Calculated properties

amorphous Cu69Hf31
functional: r2SCAN meta-GGA
remark: a learned potential made the glass; not converged
Seebeck coefficient at 300 K: 1.5 uV/K